First-principles data

When molybdenum tetrabromide (space group C2/m, #12) is calculated with RPBE//rev-vdW-DF2 (remark: not checked against measurements; open d shells are described poorly without a U), the harmonic-phonon reaction enthalpy for formation from solid Mo and Br2 gas (298 K, 1 bar) is -0.444 eV atom⁻¹.

When hexagonal nickel nitride is calculated with RPBE//rev-vdW-DF2 (remark: not checked against measurements), the harmonic-phonon reaction enthalpy for formation from solid Ni and N2 gas (298 K, 1 bar) is 0.128 eV atom⁻¹.

We ran RPBE//rev-vdW-DF2 on ε-titanium hydride (remark: not checked against measurements) and found that its harmonic-phonon reaction enthalpy for formation from solid Ti and H2 gas (298 K, 1 bar) is -0.360 eV atom⁻¹.

We ran optB88-vdW//rev-vdW-DF2 on B2 Ta3 (space group P4/mbm, #127) (remark: not checked against measurements) and found that its harmonic formation enthalpy at 298 K is -0.652 eV atom⁻¹.

When vanadium(II) fluoride (space group P4_2/mnm, #136) is calculated with optB88-vdW//rev-vdW-DF2 (remark: not checked against measurements; has imaginary modes; open d shells are described poorly without a U), the harmonic-phonon reaction enthalpy for formation from solid V and F2 gas (298 K, 1 bar) is -2.673 eV atom⁻¹.

We ran rev-vdW-DF2 on orthorhombic SiP (space group Cmc21) (remark: not checked against measurements) and found that its formation enthalpy at 298 K including harmonic vibrational contributions, with solid Si and black phosphorus as reference states is -0.148 eV atom⁻¹.

We ran rev-vdW-DF2 on Rh5Si3 (space group Pbam) and found that its harmonic formation enthalpy at 298 K is -0.719 eV atom⁻¹.

When Al3 Pt5 (space group Pbam, #55) is calculated with optB88-vdW//rev-vdW-DF2, the harmonic formation enthalpy at 298 K is -0.912 eV atom⁻¹.